Simulation summary

DD-r2SCAN run on monoclinic HfO2, Fe-for-Hf substitution, N↑ − N↓ equivalent to 4 μB at q = 0 and 5 μB at q = -1 (remark: the spin is unsure; the host also self-traps holes; from an extrapolated curve; such barriers missed their lab check, and real ones can be far lower) finished: classical barrier for hole capture at charge state -1 (configuration-coordinate diagram) = 0.00 eV, hole capture barrier from Marcus theory (initial charge state -1) = 0.00 eV
HISS run on MgO in Fm-3m, P on O's site, net spin 1 μB at charge +2 and 2 μB at charge +1 (remark: one charge is never the lowest (negative U); a lower electronic state was found; one vibration describes it poorly; such barriers missed their lab check, and real ones can be far lower) finished: classical electron trapping barrier from configuration-coordinate potential energy curves, defect charge +2 before capture = 1.02 eV, Marcus activation energy for electron capture by the defect in charge state +2 = 0.60 eV, classical barrier for hole capture at charge state +1 (configuration-coordinate diagram) = 0.04 eV, hole capture barrier from Marcus theory (initial charge state +1) = 0.02 eV
HSE06 run on beta-Ga2O3, vacancy-H pair (V(O)–H(i)), at the O site with 3 Ga neighbors (average distance 1.91 Å), spin moment 1 μB in the +2 charge state and 0 μB in the +1 charge state, with the +1 charge state in a metastable structure (remark: one charge is never the lowest (negative U); the pair isn't bound at some charges; such barriers missed their lab check, and real ones can be far lower) finished: classical electron trapping barrier from configuration-coordinate potential energy curves, defect charge +2 before capture = 0.18 eV, Marcus activation energy for electron capture by the defect in charge state +2 = 0.12 eV
HISS run on β-Si3N4, N monovacancy, at the N site with 3 Si neighbors (average distance 1.74 Å), spin moment 1 μB in the 0 charge state and 0 μB in the -1 charge state, with the 0 charge state in a metastable structure (remark: from an extrapolated curve; such barriers missed their lab check, and real ones can be far lower) finished: classical electron trapping barrier from configuration-coordinate potential energy curves, defect charge 0 before capture = 0.95 eV
DD-r2SCAN run on alpha-quartz SiO2 in P3221, vacancy of O next to a vacancy of Si, net spin 0 μB at charge +2 and 1 μB at charge +1, in a metastable form at charge +2 (remark: a lower electronic state was found; it has rearranged away from the named sites; one charge is never the lowest (negative U); an unsure charge correction; the carrier changes its orbital on the way; one vibration describes it poorly; such barriers missed their lab check, and real ones can be far lower) finished: classical barrier for hole capture at charge state +1 (configuration-coordinate diagram) = 0.74 eV, hole capture barrier from Marcus theory (initial charge state +1) = 0.12 eV
DD-r2SCAN run on bixbyite In2O3, Cu-for-In substitution, on In bonded to 6 O at 2.18 Å on average, magnetization 3 μB per cell at charge +1 and 2 μB per cell at charge 0 (remark: the spin is unsure; from an extrapolated curve; such barriers missed their lab check, and real ones can be far lower) finished: classical electron trapping barrier from configuration-coordinate potential energy curves, defect charge +1 before capture = 0.53 eV, Marcus activation energy for electron capture by the defect in charge state +1 = 0.64 eV
HSE06 run on 4H-SiC, Ir interstitial, net magnetization 1 μB (q = +2), 0 μB (q = +1), metastable geometry for q = +2 (remark: one charge is never the lowest (negative U); such barriers missed their lab check, and real ones can be far lower) finished: classical barrier for hole capture at charge state +1 (configuration-coordinate diagram) = 0.01 eV, hole capture barrier from Marcus theory (initial charge state +1) = 0.01 eV
HISS run on CuAu-I ordered InGaAs2, Pt-for-Ga substitution, N↑ − N↓ equivalent to 1 μB at q = 0 and 0 μB at q = -1 (remark: such barriers missed their lab check, and real ones can be far lower) finished: classical electron trapping barrier from configuration-coordinate potential energy curves, defect charge 0 before capture = 0.09 eV, Marcus activation energy for electron capture by the defect in charge state 0 = 0.04 eV, hole capture barrier from Marcus theory (initial charge state -1) = 0.22 eV
HSE06 run on GaN, In-vacancy pair (In(Ga)–V(N)), N↑ − N↓ equivalent to 0 μB at q = +3 and 1 μB at q = +2 (remark: from an extrapolated curve; such barriers missed their lab check, and real ones can be far lower) finished: classical electron trapping barrier from configuration-coordinate potential energy curves, defect charge +3 before capture = 1.31 eV
HISS run on baddeleyite (ZrO2), O monovacancy, on O bonded to 3 Zr at 2.09 Å on average, magnetization 0 μB per cell at charge +2 and 1 μB per cell at charge +1 (remark: from an extrapolated curve; such barriers missed their lab check, and real ones can be far lower) finished: classical electron trapping barrier from configuration-coordinate potential energy curves, defect charge +2 before capture = 0.10 eV
r2SCAN run on InGaZnO4 in P2/m, Si-vacancy pair (Si(Ga)–V(O)), cation-ordered structure, O site coordinated by 1 Ga + 3 In, average distance 2.15 Å, total magnetic moment 1 μB for q = +2 and 0 μB for q = +1, metastable configuration for q = +1 (remark: one charge is never the lowest (negative U); the pair isn't bound at some charges; such barriers missed their lab check, and real ones can be far lower) finished: classical electron trapping barrier from configuration-coordinate potential energy curves, defect charge +2 before capture = 0.10 eV, classical barrier for hole capture at charge state +1 (configuration-coordinate diagram) = 0.22 eV
HISS run on Si, Au-In pair (Au(Si)–In(Si)), N↑ − N↓ equivalent to 1 μB at q = -1 and 0 μB at q = -2 (remark: from an extrapolated curve; such barriers missed their lab check, and real ones can be far lower) finished: classical barrier for hole capture at charge state -2 (configuration-coordinate diagram) = 2.37 eV
DD-r2SCAN run on hexagonal La2O3, O monovacancy, on O bonded to 6 La at 2.73 Å on average, magnetization 0 μB per cell at charge 0 and 1 μB per cell at charge -1 (remark: one charge is never the lowest (negative U); from an extrapolated curve; such barriers missed their lab check, and real ones can be far lower) finished: classical electron trapping barrier from configuration-coordinate potential energy curves, defect charge 0 before capture = 0.06 eV, Marcus activation energy for electron capture by the defect in charge state 0 = 0.07 eV
DD-r2SCAN run on alpha-Al2O3 in R-3c, S on O's site, net spin 0 μB at charge +4 and 1 μB at charge +3 (remark: it has rearranged away from the named sites; one charge is never the lowest (negative U); an unsure charge correction; the carrier changes its orbital on the way; from an extrapolated curve; such barriers missed their lab check, and real ones can be far lower) finished: classical electron trapping barrier from configuration-coordinate potential energy curves, defect charge +4 before capture = 1.37 eV
HSE06 run on Ge, monovacancy, net magnetization 1 μB (q = -1), 2 μB (q = -2), metastable geometry for q = -1 (remark: the spin is unsure; less sure for a partly filled level; depends on the cell's size; such barriers missed their lab check, and real ones can be far lower) finished: classical electron trapping barrier from configuration-coordinate potential energy curves, defect charge -1 before capture = 1.06 eV, Marcus activation energy for electron capture by the defect in charge state -1 = 2.20 eV, hole capture barrier from Marcus theory (initial charge state -2) = 1.13 eV
DD-r2SCAN run on zinc-blende SiGe in F-43m, interstitial B, an ordered alloy, net spin 1 μB at charge 0 and 0 μB at charge -1, in a metastable form at charge 0 (remark: one charge is never the lowest (negative U); the carrier changes its orbital on the way; from an extrapolated curve; such barriers missed their lab check, and real ones can be far lower) finished: classical electron trapping barrier from configuration-coordinate potential energy curves, defect charge 0 before capture = 0.08 eV
HISS run on hafnon (HfSiO4), Si monovacancy, net magnetization 1 μB (q = -3), 0 μB (q = -4), metastable geometry for q = -3 (remark: one charge is never the lowest (negative U); an unsure charge correction; the carrier changes its orbital on the way; from an extrapolated curve; such barriers missed their lab check, and real ones can be far lower) finished: classical barrier for hole capture at charge state -4 (configuration-coordinate diagram) = 0.54 eV
r2SCAN run on HfZrO4 in Pc, Mg-for-Hf substitution, N↑ − N↓ equivalent to 0 μB at q = 0 and 1 μB at q = -1 (remark: the same atoms are lower as another defect; one charge is never the lowest (negative U); one vibration describes it poorly; from an extrapolated curve; such barriers missed their lab check, and real ones can be far lower) finished: classical electron trapping barrier from configuration-coordinate potential energy curves, defect charge 0 before capture = 0.01 eV
DD-r2SCAN run on ZnO, Mn-for-Zn substitution, N↑ − N↓ equivalent to 4 μB at q = +1 and 5 μB at q = 0 (remark: the carrier changes its orbital on the way; from an extrapolated curve; such barriers missed their lab check, and real ones can be far lower) finished: classical barrier for hole capture at charge state 0 (configuration-coordinate diagram) = 0.01 eV
HISS run on rutile TiO2 in P42/mnm, Ag-for-Ti substitution, net magnetization 1 μB (q = 0), 0 μB (q = -1), metastable geometry for q = 0 (remark: the spin is unsure; depends on the cell's size; the host also self-traps holes; such barriers missed their lab check, and real ones can be far lower) finished: classical barrier for hole capture at charge state -1 (configuration-coordinate diagram) = 0.01 eV, hole capture barrier from Marcus theory (initial charge state -1) = 0.01 eV
HSE06 run on BN in F-43m, O on N's site, net spin 0 μB at charge +1 and 1 μB at charge 0 (remark: one charge is never the lowest (negative U); the carrier changes its orbital on the way; from an extrapolated curve; such barriers missed their lab check, and real ones can be far lower) finished: classical electron trapping barrier from configuration-coordinate potential energy curves, defect charge +1 before capture = 0.10 eV, Marcus activation energy for electron capture by the defect in charge state +1 = 0.09 eV